Simulation summary

Task: estimate the r2SCAN+rVV10 result for initially pristine α-MoO3(010) with HCl adsorbed at 3.1 nm⁻² (1.29 nm² supercell) (remark: a rebuilt layer, which a real surface needn't reach; the slab may be too thin).
Answer: avg. Bader partial charge, added H on 1 O 0.64 e and average H-O distance for added H with 1 bonded O neighbors 0.991 Å

Task: estimate the r2SCAN+rVV10 result for initially bare rutile-phase GeO2(110) with O replaced by F (2 F per O) at an areal density of 0.9 O nm⁻² (1.07 nm² supercell) (remark: sensitive to the slab's thickness).
Answer: avg. Bader partial charge, added F on 2 Ge -0.73 e and average F-Ge distance for added F with 2 bonded Ge neighbors 1.941 Å

Q: What does r2SCAN+rVV10 give for diamond(111), with one H on each top C atom, after replacing 18.3 H per nm² by Cl (0.88 nm² supercell) (remark: a rebuilt layer, which a real surface needn't reach)?
A: The avg. Bader partial charge, added Cl on 1 C is -0.22 e and the average Cl-C distance for added Cl with 1 bonded C neighbors is 1.831 Å.

Q: What does r2SCAN+rVV10 give for initially bare Rh(100), after adsorbing 7.0 H per nm² (1.15 nm² cell) (remark: its electronic state is in doubt)?
A: The avg. Bader partial charge, added H on 2 Rh is -0.16 e and the average H-Rh distance for added H with 2 bonded Rh neighbors is 1.752 Å.

Q: What does r2SCAN+rVV10 give for 4H-SiC(0001) with a full H monolayer on the surface Si atoms, after 12.2 nm⁻² of the H have been replaced by I (0.98 nm² supercell) (remark: a rebuilt layer, which a real surface needn't reach; on the hexagonally stacked one of this polytype's two terraces)?
A: The avg. Bader partial charge, added I on 1 Si is -0.48 e and the average I-Si distance for added I with 1 bonded Si neighbors is 2.569 Å.

Q: What does r2SCAN+rVV10 give for Cl-adsorbed Ru(10-10) (θ = 1.1 Cl/nm², initially adsorbate-free surface) (0.92 nm² supercell) (remark: its electronic state is in doubt; r2SCAN+rVV10's magnetism here may be an artefact)?
A: The avg. Bader partial charge, added Cl on 2 Ru is -0.49 e and the average Cl-Ru distance for added Cl with 2 bonded Ru neighbors is 2.398 Å.